At the r²SCAN+U level, V4NF5 (I41/amd) shows a cell volume per atom of 12 Å³ per atom. At the r²SCAN+rVV10 level, ZrCl4 (P2/c) shows a net spin moment of 0.0 μ_B/atom. At the DFT (r2SCAN) level, the lutetium iridium boride LuIr₃B (#221) shows a bulk modulus B of 248 GPa. At the hybrid DFT (HSE06) level, CdC2O4 (I41/amd) shows a computed minimum direct band gap of 6.40 eV. According to hybrid DFT (HSE06), the Rb-Ba-Bi compound RbBaBi (#194) has a computed minimum direct band gap of 0.50 eV. According to r²SCAN+U, the barium vanadium oxide BaVO₃ (#11) has a computed minimum direct band gap of 1.95 eV. At the hybrid DFT (HSE06) level, Li2Pd(CO3)2 (P-1) shows a computed band gap of 3.9 eV. According to r²SCAN+D4, (P₃N₃Br₂Cl₄)(Br₂) (#8) has a cell volume per atom of 26 Å³ per atom. According to DFT (PBE), TmAl2 (Fd-3m) has a ρ_calc of 6.25 g cm⁻³, a formation energy ΔE_cp relative to the most competing phases of -76 meV/atom and a DOS at the Fermi level of 0.68 per eV per atom. As measured, it has a density of 6.286 g/cm³ (X-ray density). At the DFT (r2SCAN) level, the strontium nickel uranium oxide Sr₂NiUO₆ (#14) shows a cell volume per atom of 14 Å³ per atom. According to r²SCAN+U, the chromium molybdenum oxide Cr₃MoO₈ (#12) has a formation energy per atom of -2.1 eV/atom. According to DFT (r2SCAN), KSc(CO3)2 (R-3) has a ρ_calc of 2.65 g cm⁻³, a formation energy ΔE_cp relative to the most competing phases of -117 meV/atom and an atomisation energy per atom of 5.98 eV/atom. According to DFT (r2SCAN), the Ru-Pt-Al compound RuPtAl₂ (#225) has a cell volume per atom of 14 Å³ per atom. According to r²SCAN+rVV10, PtTeCl (#14) has a cell volume per atom of 25 Å³ per atom. At the DFT (r2SCAN) level, Nb(BF4)F4 (P2/c) shows a formation energy per atom of -3.1 eV/atom. At the DFT (r2SCAN) level, TaFeRu2 (Fm-3m) shows a maximum local magnetic moment of 3.48 μB, a μ_0M of 0.95 T, an abs(P(E_F)) of 18 % and an energy of the lowest non-ferromagnetic order relative to the ferromagnetic state of 56 meV per magnetic atom. At the G0W0 with spin-orbit coupling level, LaOSe (#14) shows a computed band gap of 1.7 eV. According to DFT (r2SCAN), the Hf-Mo-Re compound Hf₂MoRe₃ (#38) has a formation energy per atom of -0.4 eV/atom. According to DFT (PBE), YSbTe (P4/nmm) has a cell volume per atom of 28 Å³ per atom. At the DFT (PBE) level, CsSO3 (P63mc) shows a ρ_calc of 3.13 g cm⁻³, a formation energy ΔE_cp relative to the most competing phases of 8 meV/atom and an atomisation energy per atom of 4.28 eV/atom. Experiment gives CsSO3 (hexagonal K1_2, P6322) a density of 3.49 g/cm³. At the DFT (r2SCAN) level, Ba₂Ni₃Si₃P₆ (#155) shows a formation energy per atom of -0.6 eV/atom. According to DFT (r2SCAN), the lithium cadmium silicide Li₂CdSi (#194) has a formation energy per atom of -0.2 eV/atom. According to DFT (r2SCAN), the calcium uranium nitride CaU₂N₄ (#123) has a formation energy per atom of -1.1 eV/atom. According to DFT (r2SCAN), Ba₄BiAsO (#107) has a computed minimum direct band gap of 0.93 eV.